Simulation summary

pseudomorphic niobium on osmium (0001)
functional: r²SCAN+rVV10
ε2 (ε1 ≥ ε2, tensile positive), principal misfit strain vs its own bcc (110): -17.1 %
most tensile principal misfit strain, measured from its own bcc (110) (compression negative): 1.5 %
coherency strain relative to fcc (111) with the same volume per atom (tensile positive): -6.9 %

pseudomorphic Ir on W(110)
functional: r²SCAN+rVV10
lower principal misfit strain (positive if stretched) (against its own fcc (111)): -4.8 %
higher principal misfit strain (positive if stretched) (against its own fcc (111)): 16.6 %
in-plane misfit strain with respect to bcc (110) of the same atomic volume (positive in tension): 3.9 %

pseudomorphic palladium on tantalum (110)
functional: r²SCAN+rVV10
lower principal misfit strain (positive if stretched) (against its own fcc (111)): -2.2 %
higher principal misfit strain (positive if stretched) (against its own fcc (111)): 19.7 %
in-plane misfit strain with respect to bcc (110) of the same atomic volume (positive in tension): 6.7 %

pseudomorphic tantalum on zirconium (0001)
functional: r²SCAN+rVV10
ε2 (ε1 ≥ ε2, tensile positive), principal misfit strain vs its own bcc (110): -1.8 %
most tensile principal misfit strain, measured from its own bcc (110) (compression negative): 20.2 %
coherency strain relative to fcc (111) with the same volume per atom (tensile positive): 10.2 %